Within GGA-PBE, the neutral point defect O_i in ordered Cd0.5Mg0.5S (P3m1) (vs. pure elements, 36 atoms/cell) is found to have a defect formation energy of -0.6 eV.